Compound & Symmetry & Functional & Result \\
\hline
AcTlI & R$\bar{3}$m & r2SCAN+rVV10 & exfoliation energy per unit area 11.6 meV/Å^2; E$_{exf}$ per atom 39 meV/atom; depth of the monolayer valence band maximum below the vacuum level 4.05 eV \\
PtCa$_{3}$Ba & I4mm & r2SCAN+rVV10 & exfoliation energy per unit area 63.8 meV/Å^2; E$_{exf}$ per atom 418 meV/atom; monolayer density of states at the Fermi level 0.35 per eV per atom; electrostatic potential step across the monolayer 0.29 eV; layer thickness d (between outermost atomic centres) 5.76 Å \\
GaSnSe & R-3m & r2SCAN+rVV10 & exfoliation energy per unit area 15.4 meV/Å^2; E$_{exf}$ per atom 37 meV/atom; exfoliation energy from a more stable stacking 16.3 meV/Å^2; monolayer density of states at the Fermi level 0.11 per eV per atom; band overlap energy of an isolated layer 0.27 eV \\
Ba(NH3)2(BH4)2 & Pnc2 & r2SCAN+rVV10 & exfoliation energy per unit area 16.0 meV/Å^2; E$_{exf}$ per atom 23 meV/atom; depth of the monolayer valence band maximum below the vacuum level 6.90 eV; electron affinity of the monolayer 0.84 eV \\
NiBa & P6$_{3}$/mmc & r2SCAN+rVV10 & exfoliation energy per unit area 38.8 meV/Å^2; E$_{exf}$ per atom 147 meV/atom; monolayer density of states at the Fermi level 0.52 per eV per atom; Φ$_{monolayer}$ 2.76 eV; net moment μ$_{net}$ of the free-standing layer 0.71 μB per formula unit \\
Mn$_{3}$Se$_{4}$O$_{12}$ & P$\bar{1}$ & r2SCAN+U+rVV10 & exfoliation energy per unit area 22.4 meV/Å^2; E$_{exf}$ per atom 46 meV/atom; depth of the monolayer valence band maximum below the vacuum level 6.03 eV; electron affinity of the monolayer 4.96 eV \\
HgBiO$_{2}$Br & P2$_{1}$/m & r2SCAN+rVV10 & exfoliation energy per unit area 37.6 meV/Å^2; E$_{exf}$ per atom 121 meV/atom; E$_{exf}$ (unrelaxed layer) 48.8 meV/Å^2; depth of the monolayer valence band maximum below the vacuum level 6.74 eV \\
Sr$_{4}$Se$_{3}$ & R$\bar{3}$m & r2SCAN+rVV10 & exfoliation energy per unit area 71.3 meV/Å^2; E$_{exf}$ per atom 170 meV/atom; monolayer density of states at the Fermi level 0.50 per eV per atom; Φ$_{monolayer}$ 3.57 eV; layer thickness d (between outermost atomic centres) 11.02 Å \\
VCr$_{3}$Te$_{8}$ & P$\bar{1}$ & r2SCAN+rVV10 & exfoliation energy per unit area 22.2 meV/Å^2; E$_{exf}$ per atom 90 meV/atom; exfoliation energy from a more stable stacking 24.6 meV/Å^2; monolayer density of states at the Fermi level 0.21 per eV per atom; Φ$_{monolayer}$ 5.37 eV \\
VMg$_{2}$Br$_{6}$ & P$\bar{3}$1m & r2SCAN+U+rVV10 & exfoliation energy per unit area 12.2 meV/Å^2; E$_{exf}$ per atom 51 meV/atom; depth of the monolayer valence band maximum below the vacuum level 6.15 eV; electron affinity of the monolayer 2.69 eV \\
Ge$_{3}$AsP$_{2}$ & C2/m & r2SCAN+rVV10 & exfoliation energy per unit area 18.5 meV/Å^2; E$_{exf}$ per atom 61 meV/atom; depth of the monolayer valence band maximum below the vacuum level 5.83 eV; electron affinity of the monolayer 3.86 eV \\
Pd2PtTe6 & C2/m & r2SCAN+rVV10 & exfoliation energy per unit area 25.2 meV/Å^2; E$_{exf}$ per atom 114 meV/atom; exfoliation energy from a more stable stacking 34.1 meV/Å^2 \\
Sn2P2O7 & C2/c & r2SCAN+rVV10 & exfoliation energy per unit area 17.4 meV/Å^2; E$_{exf}$ per atom 44 meV/atom; depth of the monolayer valence band maximum below the vacuum level 6.32 eV \\
NaAg2TcBr8 & P2/m & r2SCAN+rVV10 & exfoliation energy per unit area 14.6 meV/Å^2; E$_{exf}$ per atom 67 meV/atom; monolayer density of states at the Fermi level 0.32 per eV per atom; Φ$_{monolayer}$ 6.50 eV \\
Ga$_{2}$CoSe$_{4}$ & P$\bar{3}$m1 & r2SCAN+rVV10 & exfoliation energy per unit area 16.9 meV/Å^2; E$_{exf}$ per atom 30 meV/atom; monolayer density of states at the Fermi level 0.16 per eV per atom; Φ$_{monolayer}$ 4.41 eV \\
C$_{12}$H$_{12}$O$_{6}$P$_{2}$Pb & C2/c & r2SCAN+rVV10 & exfoliation energy per unit area 12.5 meV/Å^2; E$_{exf}$ per atom 9 meV/atom; depth of the monolayer valence band maximum below the vacuum level 5.79 eV \\